First-principles data

Task: estimate the r2SCAN ΔSCF on r2SCAN+rVV10 geometries result for a surface Ru atom (bonded to H, 6 Al and 4 Ru, and to Si of the adsorbate; 0.1 Å above the adsorbate-free surface's top heavy atom; one of 2 alike) beside reacted SiH4 (split into SiH2 (on Ru) and 2 × H (on Ru)) on RuAl(110) (clean surface) (surface concentration Γ = 1.00 nm⁻²) (remark: its lab check passed, but had no case like this; other products may be lower).
Answer: E<sub>B</sub>(Ru 3d5/2) − E<sub>B</sub>(substrate Ru 3d5/2) 0.27 eV, Ru 3d5/2 initial-state shift vs. the substrate line 0.20 eV and final-state contribution to the Ru 3d5/2 core-level shift relative to the substrate peak 0.07 eV

Task: estimate the LC-ωPBE-D3(BJ)/SMD//B3LYP-D4 result for Si–O scission by HF<sub>2</sub>⁻(aq) at the SiF<sub>2</sub>-O linkage of the ring cluster SiF<sub>2</sub>O(SiH<sub>2</sub>O) representing strained SiO<sub>2</sub> (associative attack at 1 molar etchant, with 3 more water molecules included explicitly) (remark: this method missed its lab check; the change with temperature is unreliable).
Answer: log10 of the per-bond transition state theory rate in s⁻¹ at 80 °C in 1 M etchant 6.7